Simulation summary

the first intermediate in the aqueous cleavage of the Si-O bond of Si(NH2)(OH)2-OSiH3 (a cluster model of silicon oxynitride) by OH⁻ with N(CH3)4⁺, 3 further explicit waters, etchant at 1 mol/L, its parts already together, associative path; at this point: adduct by B3LYP-D4/C-PCM -> Si–O distance to the leaving group 1.770 Å
TS2 structure on the Si–O cleavage pathway of SiF3-OSiH3 (a molecular model of SiO2) reacting with H3PO4 in water, no further explicit waters, etchant at 1 mol/L, associative path; at this point: H transfer by B3LYP-D4/C-PCM -> Si–O distance to the leaving group 1.803 Å, magnitude of the imaginary frequency ν‡ 719 cm^-1
first transition state of Si-O bond scission in Si(OH)F2-OSiH3 (cluster model of SiO2) by acid hydrolysis with H3O⁺ in water, 2 further explicit waters, etchant at 1 mol/L, associative path; at this point: Si-O forms by B3LYP-D4/C-PCM -> Si–O distance to the leaving group 1.601 Å, magnitude of the imaginary frequency ν‡ 140 cm^-1, Si-O distance (forming bond) 2.302 Å, attack angle relative to the bond to the leaving group 83 degrees
the third intermediate in the aqueous cleavage of the Si-O bond of Si(OH)2F-OSi(OH)3 (a cluster model of SiO2) by acid hydrolysis with H3O⁺, 1 further explicit water, etchant at 1 mol/L, associative path; at this point: adduct by B3LYP-D4/C-PCM -> Si–O distance to the leaving group 1.993 Å
second transition state in the aqueous cleavage of the Si-O bond of Si(OSiH3)(OH)F-OSiH3 (a cluster model of SiO2) by two HF, 3 further explicit waters, etchant at 1 mol/L, its parts already together, associative path; at this point: 3 H transfers by B3LYP-D4/C-PCM -> Si–O distance to the leaving group 1.822 Å, magnitude of the imaginary frequency ν‡ 439 cm^-1
transition state 2 for aqueous-phase rupture of the Si–O bond by F⁻ in a Si(OSiH3)F2-OSiH3 cluster representing SiO2, 1 further explicit water, etchant at 1 mol/L, associative path; at this point: Si-O forms by B3LYP-D4/C-PCM -> Si–O distance to the leaving group 1.694 Å, magnitude of the imaginary frequency ν‡ 67 cm^-1, Si-O distance (forming bond) 2.876 Å, attack angle relative to the bond to the leaving group 80 degrees
third transition state in the aqueous cleavage of the Si-O bond of Si(OSiH3)3-OH (a cluster model of SiO2) by water (helped by ethylenediamine), 3 further explicit waters, etchant at 1 mol/L, associative path; at this point: H transfer by B3LYP-D4/C-PCM -> Si–O distance to the leaving group 1.896 Å, magnitude of the imaginary frequency ν‡ 329 cm^-1
gas-phase protolysis Si(CH3)4 + CH3C(O)OH → Si(CH3)3(OC(CH3)(O)) + CH4 by ωB97X-D3(BJ) -> newly formed Si–O bond distance in product 1 1.71 Å, first-product Mayer bond order for the newly created Si–O bond 1.00, Hirshfeld charge of Si in the first product 0.45 e, H–C internuclear separation for the new bond in the second-listed product 1.10 Å, Mayer bond order of the second product's new hydrogen–carbon bond 1.00
second transition state in the aqueous cleavage of the Si-O bond of Si(OH)F2-OH by HF2⁻, 3 further explicit waters, etchant at 1 mol/L, associative path; at this point: 2 H transfers by B3LYP-D4/C-PCM -> Si–O distance to the leaving group 1.650 Å, magnitude of the imaginary frequency ν‡ 525 cm^-1
the first transition state in the aqueous cleavage of the Si-O bond of SiF3-OSiH3 (a cluster model of SiO2) by HF2⁻, 4 further explicit waters, etchant at 1 mol/L, associative path; at this point: Si-F forms and H transfer by B3LYP-D4/C-PCM -> Si–O distance to the leaving group 1.593 Å, magnitude of the imaginary frequency ν‡ 97 cm^-1, Si-F distance (forming bond) 2.365 Å, attack angle relative to the bond to the leaving group 80 degrees
first transition state in the aqueous cleavage of the Si-O bond of Si(CH3)2(OH)-OSiH3 (a cluster model of a low-k organosilicate) by F⁻ with NH4⁺, 3 further explicit waters, etchant at 1 mol/L, its parts already together, associative path; at this point: Si-F forms by B3LYP-D4/C-PCM -> Si–O distance to the leaving group 1.734 Å, magnitude of the imaginary frequency ν‡ 136 cm^-1, Si-F distance (forming bond) 2.233 Å, attack angle relative to the bond to the leaving group 171 degrees